Calculated properties

According to r²SCAN, Ti6Al2C [Fm-3m] has a calculated bandgap of 0.00 eV.
At the Boltzmann equation in r2SCAN+U level, V₂TiO₄ [Fd3̄m, No. 227] (remark: without scattering by spins) shows a r2SCAN+U Boltzmann-transport phonon thermal conductivity anisotropy factor (highest/lowest direction) at T = 300 K of 1.00, a lattice thermal conductivity along the least conductive direction at 300 K (BTE, r2SCAN+U) of 29.85 W m⁻¹ K⁻¹ and an isotropically averaged lattice contribution to the thermal conductivity at 300 K (DFT+U, r2SCAN functional) of 29.8 W m⁻¹ K⁻¹.
At the r²SCAN level, Bi4Mn3ScO12 [C2] shows an E_f of -1.88 eV per atom.
According to r2SCAN+DMFT at 600 K with a fixed double counting, paramagnetic, with an assumed rate for phonons, GaCo₂Fe₈ [C2/m, No. 12] has a dc resistivity ρ at T = 600 K (DMFT) of 98 μΩ cm and a S (DMFT, 600 K) of -1.6 μV K⁻¹.
According to G₀W₀@r2SCAN, Al₄YCa [F4̄3m, No. 216] has a G0W0 electron lifetime at 2 eV of 6.4 fs, an electron IMFP at 2 eV (G0W0) of 2.3 nm, an electron IMFP at 5 eV (G0W0) of 0.7 nm, a G0W0 hole lifetime at 2 eV of 5.4 fs and a hole λ_inel (2 eV, G₀W₀) of 2.9 nm.
According to r2SCAN+DMFT at 600 K with no U on the anions and a fixed double counting, Mn₄BaRbAs₄ [P4/mmm, No. 123] has a light transmittance τv (metal film, thickness 10 nm, DMFT) of 48 %, a band gap in the paramagnetic state (DMFT optics) of 0.0 eV, a DMFT optical conductivity integrated up to 0.5 eV, normalized to the band-structure value of 42 %, an α(5000 nm) from DMFT of 11.2 per μm, a DMFT reflectance at 5000 nm of 64 % and a solar absorptance αs of a planar surface (DMFT) of 62.6 %.
According to r²SCAN, a (111)-oriented surface of AlIn₂N₃ [Cm, No. 8] has a γ_surf of 1.52 J/m2.
According to HSE06, with r2SCAN's spin-orbit correction, ZnAg₂GeTe₄ [I4̄, No. 82] (wavelength: 1150, thickness: 1500, diameter: 30, bias: 3, gap: HSE06, bands: hse06, hole mobility: 120) (remark: with an input set by hand) has a calculated photodiode band gap of 0.74 eV.
At the evGW0 level, BeHgS₂ [I4̄2d, No. 122] shows a calculated bandgap of 2.92 eV.
According to r²SCAN, Zr₃MgO [Cmcm, No. 63] has a crystal density of 5.63 g/cm³, a formation energy ΔEcp relative to the most competing phases of 85 meV atom⁻¹, a cohesive energy Ec of 5.46 eV per atom and a DOS(EF) of 0.56 per eV per atom.
According to r2SCAN+rVV10, for the best-conducting or the mean polarisation, NdScSi [I4/mmm] (remark: above a zero of ε1 at 0.50 eV that is too damped to count) has a lowest plasmon energy for the most conductive or the average polarisation of 13.92 eV.
According to PBEsol+DMFT at 600 K with no U on the anions, FeInB₂O₆ [R3̄, No. 148] has a DMFT absorption onset (α = 5 μm⁻¹) in the insulating state of 4.0 eV, an α(633 nm) from DMFT of 0.0 per μm, a DMFT reflectance at 633 nm of 10 %, a PM-state gap in the DMFT optical-response calculation of 3.2 eV and a solar absorptance αs of a 200 nm thick film (DMFT) of 0.6 %.
At the AMSET without the carriers' screening of phonons (r2SCAN's bands fitted to HSE06's, with spin-orbit coupling) level, Al₂Sr₃O₆ [I4/mmm, No. 139] shows a μe (AMSET, 900 K) of 3 cm²/Vs, a maximum n-type power factor at 900 K (AMSET) of 2.5 μW/(cm K²), an n-type Seebeck coefficient S (10¹⁹ cm⁻³, 900 K, AMSET) of -399 μV K⁻¹, a peak n-type ZT at 900 K with an assumed lattice thermal conductivity of 0.18, an AMSET electron mobility along the second-best axis at 900 K of 4 cm²/Vs and a polar optical phonon scattering rate of electrons in the pure crystal at 900 K of 770.3 per ps.
At the r2SCAN+D4 level, Ir₂Ac₄I [R3̄m, No. 166] shows a magnetic moment per atom of 0.00 μ_B/atom.
According to Meep, on r2SCAN+U with the gap of HSE06, Fe₃MnO₅ [Cmcm, No. 63] has an ER of the wire-grid polarizer (WGP) at 248 nm of 19.8 dB and a wire-grid transmission for the passed polarisation at 248 nm of 50 %.
According to r2SCAN+rVV10, Al₂Zn₃S₆ [R3, No. 146] has a magnetic moment per atom of 0.00 μ_B/atom.